Calculated properties

PET-OMat-S (machine-learned potential) run on CaBeGe in No. 216 finished: volume per atom = 21.2 Å3/atom